- amorphous Al62Lu38 oxide: r2SCAN+rVV10 (remark: a learned potential made the glass) harmonic vibrational heat capacity per unit mass at 500 K 0.502 J/(g K), harmonic vibrational heat capacity per unit mass at 600 K 0.524 J/(g K)
- amorphous Ge2Sb2Te5: r2SCAN+rVV10 (remark: a learned potential made the glass) harmonic vibrational heat capacity per unit mass at 500 K 0.217 J/(g K), harmonic vibrational heat capacity per unit mass at 600 K 0.217 J/(g K)